First-principles data

According to r²SCAN+rVV10, monoclinic Cu1 P2 Pd1 V1 (C2/m) has a total magnetic moment per atom of 0.0 Bohr magnetons per atom.

According to DFT-HSE06, W26S53 (Pm) has a theoretical minimum direct band gap of 1.72 eV.

According to DFT-r2SCAN, tetragonal Br2 Cs1 Mn2 Sb1 (P-42m) has an E_form of -1.0 eV atom⁻¹.

According to r²SCAN+rVV10, tetragonal Al1 As3 V2 (I4/mmm) has an atomic volume of 17 Å3/atom.